Computed values

We ran PET-OMat-S (machine-learned potential) on a CrFeSb2(10-10) slab (P-3m1, no. 164) (film 3.4 angstroms in thickness) and found that its surface energy per unit area is 0.92 J/m².

When a Cr2C(10-10) slab (P-3m1, no. 164) (film 4.9 angstroms in thickness) is calculated with PBE (remark: doubtful: it includes the strain energy of another functional's geometry), the surface energy per unit area is 2.96 J/m².